Simulation summary

We ran r2SCAN+rVV10 on a PbBi2Te4/Bi2Te2S van der Waals heterostructure and found that its interface dipole (ID) is -0.037 eV.

We ran r2SCAN+rVV10 on I41md TaAs(001) on P42/mnm SnO2(100) and found that its dipole-induced potential shift at the interface is -1.67 eV.